Calculated properties

At the PBEsol on HSE06 geometries level, the Y-O pair (Y(Al)–O(N)) in w-AlN (charge 0, spin 1/2, about C1 symmetry, nucleus: Al with 4 N at 1.86 to 1.90 Å, 3.09 Å from the atom with the most spin) (remark: this charge is never the stable one; the sign means little, as η is near 1) shows a ²⁷Al C_Q of 1.99 MHz. At the PBEsol on HSE06 geometries level, the Y-La pair (Y(Al)–La(Al)) in corundum (Al2O3) (charge -1, spin 1/2, about C1 symmetry, nucleus: Al with 6 O at 1.83 to 2.01 Å, 2.98 Å from the atom with the most spin) shows a ²⁷Al C_Q of -4.15 MHz and a N↑ − N↓ in the atom's Voronoi cell of 0.005 electrons. At the r2SCAN on HSE06 geometries level, the Ca-Al pair (Ca(Y)–Al(Y)) in cubic Y2O3 [Ia-3, cubic] (charge 0, spin 1/2, on the Y site with 6 O at a mean 2.28 Å and the Y site with 6 O at a mean 2.28 Å, about C1 symmetry, nucleus: Al with 4 O at 1.83 to 1.88 Å, part of the defect, 2.86 Å from the atom with the most spin) (remark: a lower, rearranged state exists) shows a ²⁷Al C_Q of -3.98 MHz and a N↑ − N↓ in the atom's Voronoi cell of -0.006 electrons. At the r2SCAN on HSE06 geometries level, the Ta-Al pair (Ta(Hf)–Al(Zr)) in ordered Hf0.5Zr0.5O2 [Pc, monoclinic] (polar orthorhombic phase, Hf and Zr in alternate (001) planes, charge +1, spin 1/2, about C1 symmetry, nucleus: Al with 6 O at 1.92 to 1.98 Å, part of the defect, 1.96 Å from the atom with the most spin) (remark: a lower, rearranged state exists) shows a ²⁷Al C_Q of 3.02 MHz and a N↑ − N↓ in the atom's Voronoi cell of -0.009 electrons.